First-principles data

Task: estimate the r²SCAN+rVV10 result for the reaction O-H* + AlMe3 → O-AlMe2* + CH4 (first ligand exchange) on hydroxylated bixbyite Y2O3(111), with 3.1 bridging OH per nm² (1.94 nm² cell) (remark: this method missed its lab check on barriers; a lower path may exist).
Answer: activation barrier (from the adsorbed state) 1.41 eV, transition-state energy (relative to the separated reactants) -1.38 eV and reverse barrier (from the adsorbed products) 0.86 eV

Q: What does rev-vdW-DF2 give for the sublimation Mn2(C7H12N3)2(C5H5)2(s) → Mn2(C7H12N3)2(C5H5)2(g) (C7H12N3 has SMILES C1CN=C2[N-]CCCN2C1) (molecular crystal in the P-1 structure, primitive cell of 1 formula unit) (remark: this method missed its lab check on differences between like compounds; the crystal's bond lengths may be wrong, to judge by measurements; this functional's sublimation energies depend on the pseudopotentials)?
A: The static sublimation energy (no vibrations) is 183.6 kJ/mol, the sublimation enthalpy at 298 K is 177.7 kJ/mol, the energy to separate the crystal into unrelaxed molecules is 187.8 kJ/mol and the energy change of a free molecule on relaxing from its shape in the crystal is -4.2 kJ/mol.

Task: estimate the r²SCAN ΔSCF on r²SCAN+rVV10 geometries result for a C atom (bonded to 3 H and C; one of 2 alike) of intact adsorbed iPrOH on hydroxylated hexagonal La2O3(0001) (10.0 OH/nm²) (adsorbed at an areal density of 0.83/nm²) (remark: not checked against measurements; one of several forms of this termination; the surface is metastable, as it has a lower form; a little less sure, as it converged slowly).
Answer: core-level C 1s binding-energy shift (relative to C bonded to 3 H and C in gaseous iPrOH, a mean over 2 such atoms) -1.49 eV and final-state (screening) part of the C 1s shift (relative to C bonded to 3 H and C in gaseous iPrOH, a mean over 2 such atoms) -1.27 eV

Task: estimate the rev-vdW-DF2 on r²SCAN+rVV10 geometries result for one Ar atom in a-InGaZnO4 (at the limiting aperture of a single model cell, centered 1.95 Å from the closest atom of the undeformed glass, with a nearest contact of 2.51 Å from diffusant Ar to network O) (remark: not checked against measurements; a learned potential made the glass; bonds of the glass change; the gas only turns or shifts at the saddle; the barrier is only a lower bound for its path; a lower path may be missing; the top is approximate, as no saddle converged).
Answer: barrier to permeation (highest point of the easiest path through the glass, relative to the free gas) 3.79 eV and barrier to diffusion (highest point of the easiest path through the glass, relative to the lowest site) 2.13 eV

Q: What does r²SCAN+rVV10 give for monoclinic (P21/c) Hf0.5Zr0.5O2 with Al on 3.12% of the cation sites, Gd on 3.12% of the cation sites and compensating vacancies on 1.56% of the O sites (stress-free, one quasi-random Hf15Zr15AlGdO63 cell)?
A: The monoclinic angle is 99.3 degrees and the volume per cation site is 34.62 Å³.

Task: estimate the r²SCAN with half a core hole result for an O atom (neighbours Ga at 1.86 Å (which has 4 O), Zn at 2.02 Å (4 O), Zn at 2.11 Å (4 O), Zn at 2.14 Å (4 O)) in amorphous gallium zinc oxide with an atomic Ga:Zn ratio of 1:5 (quenched structure 6, no defects, broadening of 1 eV, energy axis shifted so the ZnO peak matches experiment) (remark: such values missed their lab check; a learned potential made the glass).
Answer: onset of the O K-edge absorption (where the cross-section reaches 0.25 Mb) 532.42 eV, centroid of the O K-edge absorption (over 528 to 548 eV) 538.60 eV, peak energy of the O K-edge absorption (1st of 2 peaks) 536.3 eV and peak energy of the O K-edge absorption (2nd of 2 peaks) 545.0 eV

Q: What does r²SCAN+rVV10 give for the band of the torsion of OH bonded to Hf (one mode per cell) at the reacting site before the step O-H* + O-MoO2Cl* → (O)2MoO2* + HCl (earlier: MoO2Cl2 binds at O-H and loses Cl as HCl) on hydroxylated m-HfO2(-111) surface (OH coverage: 2.3 nm⁻² terminal, 2.3 nm⁻² bridging) (A_cell = 1.3 nm²) (remark: such values missed their lab check in r2SCAN+rVV10; other bonds also changed, which the equation doesn't show)?
A: The harmonic wavenumber is 521 cm-1 and the harmonic wavenumber with D in place of H is 387 cm-1.

Q: What does TASK give for interstitial O near the interface of Al2O3 on GaN(0001) (3.8 Å into the amorphous Al2O3 from interface 1, the Ga face, (0001), of GaN against Al2O3, bonded to 2 Al + 1 Ga at charge 0, bonded to 2 Al + 1 Ga at charge -2) (remark: one site in one model; shallow levels aren't counted; includes a wider rearrangement of the stack; the defect moves or rebonds away from this site)?
A: The stable charge with the Fermi level at the VBM of GaN is 0.00 e and the stable charge with the Fermi level at the CBM of GaN is -2 e.

Task: estimate the RPBE//r²SCAN+rVV10 result for the reaction O-H* + AlMe2(OiPr) → O-AlMe(OiPr)* + CH4 (first ligand exchange) on α-Al2O3(0001) after chlorination, bearing 5.1 terminal Cl and 5.1 bridging OH per nm² (lateral cell area of 1.37 nm²) (remark: not checked against measurements).
Answer: adsorption energy before reaction (negative if bound) 0.70 eV, reaction energy (from the separated reactants to the separated products) -0.31 eV, reaction energy (from the separated reactants to the separated products, at the best site found) -0.54 eV, reaction energy (from the separated reactants to the adsorbed products, before desorption) -0.25 eV and desorption energy of the gaseous product -0.05 eV

Q: What does HSE06 on r²SCAN geometries give for the recoil ejection of B from the surface of substrate-free single-layer h-BN (kicked atom B, the highest in the slab, with 3 B-N bonds to the surface, launched at 25° to the outward surface normal, azimuth random among open directions, cell area 4.06 nm², 0 K) (remark: not checked against measurements)?
A: The frozen-atom removal energy (to take neutral B far away with every atom frozen) is 17.37 eV.

Task: estimate the rev-vdW-DF2 result for an ordered monolayer of the amine C6H7N (R-NH2 → RNH2*, R = phenyl) on Ta-terminated (0001) face of θ-TaN (molecules packed at 4.48 per nm², 2 to a cell) (remark: a ring has leant over, and binds through its carbons).
Answer: mean number of bonds to the surface 7 per molecule, mean bond length from the molecule's C to the surface's Ta 2.41 Å and mean bond length from the molecule's N to the surface's Ta 2.47 Å

Task: estimate the rev-vdW-DF2 result for a parallel bilayer of MgBr2 in AbC AbC stacking (sites lettered from the bottom, anions in capitals) (remark: not checked against measurements; sensitive to the choice of valence shells).
Answer: interlayer spacing between the facing atomic planes 3.245 Å

Task: estimate the HSE06 hybrid DFT result for Rh on Al's site in GaAlSb2 in P-4m2 (an ordered alloy).
Answer: distance from the Rh atom to its nearest neighbour, Sb (charge +1) 2.55 Å, displacement of the Rh atom from the lattice site (charge +1) 0.02 Å, distance from the Rh atom to its nearest neighbour, Sb (charge 0) 2.53 Å, displacement of the Rh atom from the lattice site (charge 0) 0.27 Å, distance from the Rh atom to its nearest neighbour, Sb (charge -1) 2.53 Å and displacement of the Rh atom from the lattice site (charge -1) 0.19 Å

Q: What does RPBE on rescaled r²SCAN geometries give for Cl trapped at a vacancy of Ta in tantalum hemicarbide in P-3m1, trigonal (Cl uptake from HCl with H2 evolution, at a site bordered by 3 Ta and 3 C, counting the cost of creating the vacancy by moving one Ta to its elemental phase) (remark: not checked against measurements)?
A: The solution energy (without zero-point energy) is 5.14 eV and the solution energy (with zero-point energy from r2SCAN) is 5.15 eV.

Q: What does HSE06//r²SCAN+rVV10 give for the reaction O(surface) + 1/2 S2(g) → S(surface) + 1/2 O2(g) on initially bare α-MoO3(010), after replacing 7.0 O per nm² by S (A = 1.29 nm² per surface cell) (remark: not checked against measurements; the slab may be too thin)?
A: The mean reaction energy (from zero up to this coverage) is 1.62 eV.

Q: What does RPBE//r²SCAN+rVV10 give for the reaction Hf(CH3COO)* + 3 F* → Hf vacancy + HfF3(CH3COO)(g) at a top Hf atom (originally bonded to 6 F; already out on the surface, 6.3 Å from its lattice site) on HfO2(-111) (monoclinic, fluorinated surface, 18.3 F/nm²) (reconstructed surface, 1.31 nm² cell) (remark: not checked against measurements; the surface has many rebuilt forms, and lower ones may exist; the surface is metastable, as it has a lower form)?
A: The desorption energy of the etch product is 0.58 eV.

Task: estimate the r²SCAN with a full core hole result for the O atom (of those within 4 Å) whose 1s level changes most at an O vacancy (charge +2) in amorphous indium zinc oxide with an atomic In:Zn ratio of 5:1 (remark: such values missed their lab check; a learned potential made the glass; some sites aren't minima in HSE06; some sites include a lasting rearrangement of the glass).
Answer: shift of the centroid of the O K-edge absorption (relative to the same atom without the defect, mean over the 8 sites where it's bonded to 3 In and 1 Zn) -0.17 eV and shift of the centroid of the O K-edge absorption (relative to the same atom without the defect, mean over the 13 sites where it's bonded to 4 In) -0.15 eV

Q: What does r2SCAN meta-GGA give for an ordered alloy with Sb on 1 of 8 P sites in indium phosphide in F-43m, cubic (charge-neutral In8P7Sb cell with F-43m symmetry, under [111] uniaxial tensile stress, remaining stresses zero)?
A: The distance between the In-P neighbours that the load stretches most (at 12.5% tensile strain) is 2.877 Å, the distance between the In-P neighbours that the load stretches most (at 15% tensile strain) is 2.996 Å, the distance between the In-P neighbours that the load stretches most (at 17.5% tensile strain) is 3.148 Å and the distance between the In-P neighbours that the load stretches most (at 20% tensile strain) is 3.745 Å.

Task: estimate the rev-vdW-DF2 on r²SCAN+rVV10 geometries result for the reaction Si-O + H2S → Si-SH + H-O of one molecule with one Si-O bond in amorphous La2Si2O7 (at one 1.61 Å bond picked for a low transition state, with the attacked Si bonded to 4 O, and the leaving O to 1 Si and 2 La at angles of 99° and 109° to the bond) (remark: not checked against measurements; a learned potential made the glass; other bonds change too; the search is unsure in glasses with a metal).
Answer: energy of the molecule beside the bond before it reacts (relative to the free gas and the empty glass) 1.17 eV

Task: estimate the r2SCAN meta-GGA result for a Zn substitutional on Al next to a vacant N site in wurtzite aluminum nitride in P63mc, hexagonal (spin-polarized, total moment 0 μB at charge state 0 and 1 μB at charge state -1) (remark: such values missed their lab check).
Answer: emission width at 0 K (hole capture at charge -1) 0.52 eV

Task: estimate the r²SCAN with a full core hole result for an O atom (neighbours Ga at 1.86 Å (which has 4 O), Ga at 1.90 Å (5 O), In at 2.07 Å (5 O); 3.8 Å from the defect) at an O vacancy (charge 0; the missing O was bonded to 1 In and 2 Ga; nearest metals Ga at 1.7 Å, In at 1.8 Å, Ga at 2.4 Å, Ga at 3.4 Å and Ga at 3.4 Å) in amorphous indium gallium oxide with an atomic In:Ga ratio of 1:2 (1 eV smearing, energy calibration from the experimental ZnO peak position) (remark: not checked against measurements; a learned potential made the glass; it may ionize in a larger cell).
Answer: peak cross-section of the O K-edge absorption (the only peak) 1.11 Mb

Task: estimate the LAK on r²SCAN geometries result for SnO2 (P42/mnm) with Pb on 2.08% of the Sn sites (5.7×10²⁰ cm⁻³) (periodic array of neutral dopants, at the undoped r2SCAN lattice, no spin-orbit coupling) (remark: not checked against measurements).
Answer: number of free carriers per dopant in the host's bands 0.00

Task: estimate the rev-vdW-DF2 on r²SCAN+rVV10 geometries result for one N2 molecule in a-Y2Si2O7 (at one cell's bottleneck, in a ring of 2 Y, 3 Si and 5 O atoms, centred 1.71 Å from the nearest atom of the undisturbed glass, closest contact N to O 2.18 Å) (remark: not checked against measurements; a learned potential made the glass).
Answer: barrier to permeation (highest point of the easiest path through the glass, relative to the free gas) 2.63 eV and barrier to diffusion (highest point of the easiest path through the glass, relative to the lowest site) 2.25 eV

Q: What does RPBE//r²SCAN+rVV10 give for a neutral Al atom on Si's site in H-terminated 3C-SiC(001)-(2×1) (lateral cell area of 1.52 nm²) (remark: r2SCAN+rVV10 missed its lab check; a carrier lies partly on the slab's underside; its electronic state is in doubt)?
A: The segregation energy from the ninth atomic layer to the third atomic layer (under a dimer row) (negative if favourable) is -0.03 eV.